[RPBE//r2SCAN+rVV10] N adsorbed on clean Mo(100), coverage 5.1 nm⁻², 0.79 nm² surface cell (remark: r2SCAN+rVV10 missed its lab check on level shifts; r2SCAN+rVV10's magnetism here may be an artefact): E_vac − EF = 3.31 eV, work-function difference, modified minus unmodified surface = -0.60 eV
[HSE06 (relaxed in HSE06)] N on O's site in amorphous InGaZnO4, at an O site originally bonded to Zn at 1.96 Å, In at 2.03 Å, In at 2.08 Å (remark: a learned potential made the glass; not checked against measurements, and a related check on crystals missed; one site in one model): reaction energy ΔE for V_O (charge 0) + ½N2 → filled site (charge -1) with EF at the conduction band minimum (negative if favourable) = 1.20 eV, reaction energy ΔE for V_O (charge +2) + ½N2 → filled site (charge -1) with EF at the conduction band minimum (negative if favourable) = 1.01 eV
[a collision-limit estimate on PBE0-D3(BJ) with Lindemann falloff] gas-phase reaction Al(iPr-amd)(C2H5)2 → Al(iPr-amd)(C2H5) + C2H5, iPr-amd: N,N'-diisopropylacetamidinate (remark: not checked against measurements): log10 of the upper-bound rate coefficient in s⁻¹ (300 °C, 100 Pa N2 buffer gas) = -9.1
[RPBE//r2SCAN+rVV10] (100) crystal plane of beta-phase ZrF4, as a surface, reaction Zr(hfac)* + F* + Hhfac(g) → Zr(hfac)2* + HF(g) at a top Zr atom (originally bonded to 6 F), 1.54 nm² surface cell (remark: not checked against measurements; crowded by its periodic images): reaction energy of the ligand's uptake = 1.53 eV
[transition-state theory on HSE06-D3(BJ)//r2SCAN+rVV10] amorphous HfO2 with 6.7 OH per nm², reaction [C4H9S]* + Hf(NMe2)4 → NMe2* + [C4H9S]Hf(NMe2)3 (Hf(NMe2)4 = tetrakis(dimethylamido)hafnium) at a full inhibitor layer of butanethiol (bound by BuSH + OH* → C4H9S* + H2O; 3.3 per nm²), 1.19 nm² cell, gas at 10 Pa (remark: not checked against measurements; from a constrained structure, not a true saddle; one patch of a glass that a learned potential made; with estimated vibrations): log10[k(250 °C)/s⁻¹] for the adsorbed precursor state reacting = -3.3
[HSE06-D3(BJ)//r2SCAN+rVV10] amorphous MoO3 with 4.1 × 10¹⁴ OH/cm² (model of Mo native oxide), reaction Hf(MeCp)2Me(OMe) → Hf(MeCp)2(OMe)* + Me* (Hf(MeCp)2Me(OMe) = methoxo(methyl)bis(methylcyclopentadienyl)hafnium), 1.46 nm² supercell (remark: not checked against measurements; one patch of a glass that a learned potential made): reaction energy to the adsorbed products, relative to the separated reactants = -2.20 eV
[PBE0-D3(BJ)//ωB97X-D3(BJ)] gas-phase DEA channel Si(NCO)4 + e⁻ → Si(NCO)3⁻ + NCO (remark: not checked against measurements): thermochemical onset at 0 K = 2.48 eV
[HSE06] HfZrO4 in Pc, W on Hf's site, an ordered alloy, in its lowest form at each charge (remark: not checked against measurements): ε(1+/0) − Ev = 3.46 eV, pressure dependence of the (+1/0) level above EV, d(ET − EV)/dP = 12 meV/GPa, pressure coefficient of EC − ε(+1/0) = -1 meV/GPa
[r2SCAN+rVV10] 4-atom aluminum cluster on the (111) surface of iridium, no chemical reaction with the support (remark: this method missed its lab check): energy of the heaped or upright form less the flat-lying form = 1.77 eV
[r2SCAN+rVV10//rev-vdW-DF2] surface decomposition of SiH2F2* to SiHF2* + H* on the Si termination of CoSi2(111) (remark: not checked against measurements): reaction energy for separately adsorbed reactants and products = -1.26 eV
[rev-vdW-DF2] gaseous Zr(C8H13O3)2(OiPr)2 (C8H13O3 has SMILES CC([O-])=CC(=O)OC(C)(C)C), from the crystal with space group C2/c, 2 formula units per primitive cell, an ordered model of a disordered crystal: electric dipole moment = 3.53 D, mean bond length ⟨d(Zr–O)⟩ = 2.104 angstrom
[r2SCAN] monoclinic Ga2O3, (Cl_O + N_O) complex, defect charge 0, O sites with CN = 3 (host O–Ga 1.84–1.94 Å) and CN = 4 (host O–Ga 1.87–2.07 Å): q_Bader(O) averaged over 4 atoms 3.8 Å from the defect center = -1.30 e, q_Bader(O) averaged over 2 atoms 3.9 Å from the defect center = -1.28 e, Q_O (Bader, single atom at r = 4.4 Å from the defect centre) = -1.30 e
[r2SCAN] Si in No. 227, cleavage on the (110) plane, cut across the 1.92 Å interlayer gap (remark: on a k-mesh that may miss the band edges): computed energy gap Eg with the separation across the cleavage plane rigidly increased by 1.05 Å = 0.18 eV, computed energy gap Eg with the separation across the cleavage plane rigidly increased by 1.4 Å = 0.00 eV, computed energy gap Eg with the separation across the cleavage plane rigidly increased by 1.9 Å = 0.00 eV, computed energy gap Eg with the separation across the cleavage plane rigidly increased by 2.6 Å = 0.00 eV, computed energy gap Eg with the separation across the cleavage plane rigidly increased by 3.6 Å = 0.00 eV
[ωB97M-V//ωB97X-D3(BJ)] gas-phase dissociation BCl2(StBu) → BCl(StBu) + Cl (remark: not checked against measurements): ΔE_diss(0 K) = 5.02 eV
[RPBE//rev-vdW-DF2] surface reaction C5H5* + O* → cyclo[CCHCHCHCH]* + OH* over W(110) (remark: not checked against measurements): reaction energy for separately adsorbed reactants and products = 1.02 eV
[r2SCAN] β-Si3N4 in No. 176, C_i, total magnetic moment 1 μB for q = +3 and 0 μB for q = +2, metastable configuration at q = +2 (remark: from an extrapolated curve; such barriers missed their lab check, and real ones can be far lower): activation barrier for capture of an electron at charge +3, Marcus model = 1.91 eV, activation barrier for capture of a hole at charge +2, Marcus model = 0.38 eV